With r2SCAN meta-GGA, we obtain for the (40-1) surface of Ga2Ti7O6 [C2/m] a r²SCAN adsorption energy E_ads of molecularly adsorbed CH4 of -0.15 eV.